Calculated properties

Cu2CoCrO4 (space group C2/m) (biaxially strained by +1.2% in the (001) plane) was studied in HISS, where its computed bandgap equals 3.3 eV.
CdHgZn6S8 (space group P3m1) was studied in DFT-PBEsol, where its elastic stiffness coefficient c13 equals 47.18 GPa, its elastic stiffness coefficient c33 equals 139.6 GPa, its elastic stiffness coefficient c44 equals 22.74 GPa, its ν (Hill average) equals 0.331, its aggregate compressional wave velocity VP equals 4.738 km s⁻¹ and its transverse wave speed cT in a polycrystalline solid equals 2.383 km s⁻¹.
HgZn4STe4 (space group R3m) was studied in DFT (LDA) (remark: doubtful: it includes the strain energy of another functional's geometry), where its ΔHf equals -0.4 eV atom⁻¹.
Within PET-MAD-S 1.6 (machine-learned potential), Zn2PBr (space group I-42d) is found to have a volume per atom of 23 Å3/atom.
Within DFT-r2SCAN, ZrWN (space group Imma) is found to have a ΔHf of -0.7 eV atom⁻¹.
Within PET-MAD-S 1.6 (machine-learned potential), Sr2AuN (space group R3m) is found to have a Hill-averaged shear modulus GH of 26.27 GPa, a Hill Young's modulus EH of 67.45 GPa, an elastic stiffness coefficient c11 of 80.66 GPa, an elastic stiffness coefficient c12 of 31.89 GPa, an elastic stiffness coefficient c13 of 35.45 GPa and an elastic stiffness coefficient c33 of 104.6 GPa.
SrCu2Ga (space group C2/m) was studied in DFT-r2SCAN, where its ΔHf equals -0.3 eV atom⁻¹.
Within r²SCAN+rVV10, D019 WCo3 (biaxially strained by +1.5% in the (10-10) plane) is found to have a near-Fermi-level density of states (DOS, window half-width ≈ 0.2 eV) of 0.537 states/eV per atom, a degree of spin polarisation around EF of 13.43 % and a largest on-site spin moment of 0.892 μ_B.